When tetragonal In₂ZnCu₅ (P4/mmm, No. 123) is calculated with r2SCAN meta-GGA, the average interband contribution to Im(ε) in the 800–2500 nm range is 3.5.
When orthorhombic Ga₂ZnY (Cmcm, No. 63) is calculated with r2SCAN meta-GGA, the average interband contribution to Im(ε) in the 800–2500 nm range is 33.
We ran r2SCAN+rVV10 on hexagonal Hf₃Te₄ (P6₃/m, No. 176) and found that its average interband contribution to Im(ε) in the 800–2500 nm range is 25.
We ran r2SCAN meta-GGA on tetragonal SnZr₂ScC (P4/mmm, No. 123) and found that its average interband contribution to Im(ε) in the 800–2500 nm range is 20.
We ran r2SCAN meta-GGA on RuAl6 (Cmcm) and found that its average interband contribution to Im(ε) in the 800–2500 nm range is 39.
When orthorhombic Zn₅Ir₆Ti (Immm, No. 71) is calculated with r2SCAN meta-GGA, the average interband contribution to Im(ε) in the 800–2500 nm range is 32.
We ran r2SCAN meta-GGA on orthorhombic AlTmSi (Cmcm, No. 63) and found that its average interband contribution to Im(ε) in the 800–2500 nm range is 24.
When Sc2TiNiIr2Al3 (Amm2) is calculated with r2SCAN meta-GGA, the average interband contribution to Im(ε) in the 800–2500 nm range is 40.
We ran r2SCAN meta-GGA on monoclinic Ir₂Ge₅ (C2/c, No. 15) and found that its average interband contribution to Im(ε) in the 800–2500 nm range is 27.
We ran r2SCAN meta-GGA on rhombohedral platinum (Pt) (R3̄m, No. 166) and found that its average interband contribution to Im(ε) in the 800–2500 nm range is 60.
We ran r2SCAN meta-GGA on tetragonal CuRh₄Ti₅ (P4/mmm, No. 123) and found that its average interband contribution to Im(ε) in the 800–2500 nm range is 37.
When rhombohedral CuRu₂MgY₄ (R3̄m, No. 166) is calculated with r2SCAN meta-GGA, the average interband contribution to Im(ε) in the 800–2500 nm range is 28.